Computed values

crystal, space group, experiment, functional, formation enthalpy [eV per atom]
AgGa3As2Te2, P-4m2, -, r²SCAN+rVV10, -0.34
MnCu47Sn16, Cm, -, r2SCAN, 0.03
tetragonal barium ditelluride, I4/mcm, -, r²SCAN+rVV10, -1.43
gray arsenic, -, As (yellow): formation enthalpy 14.6 kJ/mol (relative to gray arsenic), optB86b-vdW, 0.00
orthorhombic NbVO4, Pbcn, -, HSE06, -2.76
tetragonal Zr4NiP, P4/mcc, -, PBEsol, -0.72
beta-silver aluminate, -, -, r²SCANh, -2.13
tetragonal BaAl2Te4, P4/nbm, -, r²SCAN+rVV10, -1.06
AgCd2GaS4, Pmn21, -, r²SCANh, -0.76
Sr15InGe16O48, Fmm2, -, r²SCANh, -2.38
cubic TiIrBe4, F-43m, -, r2SCAN, -0.63
orthorhombic BaZnSnS4, Fdd2, -, r²SCAN+rVV10, -1.25
tetragonal Hf4N5, I4/m, -, r2SCAN, -1.88
LaRh3Cu2, P6/mmm, -, r²SCAN+rVV10, -0.34
orthorhombic Ca3Hf2O7, Ccce, -, r2SCAN, -3.50
monoclinic Na2MnSnO4, P2/c, -, r²SCAN+U, -1.99